- tetragonal MgAu4Zn2 in I4/mmm: r²SCAN electronic DOS at the Fermi energy 0.26 per eV per atom
- cubic manganese (Mn) in I-43m: r²SCAN electronic DOS at the Fermi energy 0.92 per eV per atom
- EuZnGeS4 in Fddd: r²SCAN electronic DOS at the Fermi energy 0.43 per eV per atom
- monoclinic Ca3AuGe3 in C2/m: r²SCAN electronic DOS at the Fermi energy 0.23 per eV per atom
- rhombohedral YAu4In3 in R-3m: r²SCAN electronic DOS at the Fermi energy 0.40 per eV per atom
- orthorhombic Ti2NbAl3 in Cmmm: r²SCAN electronic DOS at the Fermi energy 0.60 per eV per atom
- cubic HoCu4Ag in F-43m: r²SCAN electronic DOS at the Fermi energy 0.56 per eV per atom
- monoclinic Sr2Au2Al3 in C2/m: r²SCAN electronic DOS at the Fermi energy 0.48 per eV per atom
- cubic Y6CoIn2 in Fm-3m: r²SCAN electronic DOS at the Fermi energy 0.77 per eV per atom
- Zr9W4B in P63/mmc: r²SCAN electronic DOS at the Fermi energy 0.71 per eV per atom
- monoclinic Mg3CuAu6 in P21/m: r²SCAN electronic DOS at the Fermi energy 0.26 per eV per atom
- monoclinic Ta3NbW in C2/m: r²SCAN electronic DOS at the Fermi energy 1.07 per eV per atom
- tetragonal PdAgZn2 in P4/mmm: r²SCAN electronic DOS at the Fermi energy 0.30 per eV per atom
- rhombohedral Sc3In3ZrSe8 in R-3m: r2SCAN+rVV10 electronic DOS at the Fermi energy 0.021 per eV per atom
- cubic Au3TiTe4 in P-43m: r2SCAN+rVV10 electronic DOS at the Fermi energy 0.60 per eV per atom
- monoclinic VTeS2 in P2/m: r2SCAN+rVV10 electronic DOS at the Fermi energy 0.38 per eV per atom